{"formula": "tetragonal SrTaO3", "sg": "I4/mcm", "case": "uniaxial strain ε = +1.5% along [110]", "xc": "r2SCAN", "volume [Å3/atom]": 13}
{"formula": "Fe2P-type palladium silicide", "case": "(10-10) in-plane biaxial strain of +1%", "xc": "HISS", "density of electronic states g(E) within roughly 0.2 eV on either side of the Fermi level [states/eV per atom]": 0.155, "elastic strain energy [meV/atom]": 1.409, "mean in-plane normal stress in the tension-positive convention [GPa]": 1.603}
{"formula": "orthorhombic Ti3CrN2", "sg": "Imma", "xc": "SevenNet-l3i5 (machine-learned potential)", "remark": "without LO-TO splitting", "highest-frequency Γ mode without LO–TO splitting [1/cm]": 608}
{"formula": "tetragonal PrRhNiPbSb", "sg": "P4/nmm", "xc": "WC", "density of electronic states g(E) within roughly 0.2 eV on either side of the Fermi level [states/eV per atom]": 3.590, "degree of spin polarisation around EF [%]": 82.13, "highest spin magnetic moment among all atomic sites [Bohr magnetons]": 2.074}